First-principles data

DFT (r2SCAN) gives TaNbSi (Fmmm) a Ta 5d electron count per atom (filled states) of 4.1, an occupied Ta 5d band centre relative to EF of -2.47 eV, a Nb 4d electron count per atom (filled states) of 4.3, an occupied Nb 4d band centre relative to EF of -2.45 eV, a Si 3p electron count per atom (filled states) of 2.8 and an occupied Si 3p band centre relative to EF of -4.25 eV.

r2SCAN+SOC gives SrPb2I6 (C2/m) a VB spin splitting of 0.00 meV, a linear-in-k valence-band spin-splitting parameter of 0.00 eV Å, a conduction band spin-splitting energy of 0.00 meV and a spin-splitting parameter α of the conduction band of 0.00 eV Å.

r2SCAN+U predicts that FeV6Sb3O24 (R3) has a calculated band gap of 2.74 eV.

DFT (r2SCAN) predicts that Y2Ni2SiC (Immm) has a resistivity–mean free path product along the worst axis of 42.0 ×10⁻¹⁶ Ω m².

r2SCAN+rVV10 gives C7H6CuIN4 (P-1) a nearest-neighbour C–H distance of 1.08 Å, a nearest-neighbour C–N distance of 1.31 Å, a minimum C–C interatomic distance of 1.38 Å, a nearest-neighbour Cu–N distance of 1.97 Å and a nearest-neighbour Cu–I distance of 2.70 Å.

r2SCAN+rVV10 predicts that C4H4ClN3 (P21/c) has an electron effective mass m* of 12.00 m₀.

r2SCAN+rVV10 predicts that HgSn2I4 (R-3m) has an in-plane electron effective mass m*ab of 0.26 m₀ and an electron effective mass along the c axis of 0.92 m₀.

hybrid DFT (HSE06) gives Mg4VO5 (I4/m) a max. abs. magnetic moment per V atom (within atomic spheres) of 2.21 Bohr magnetons.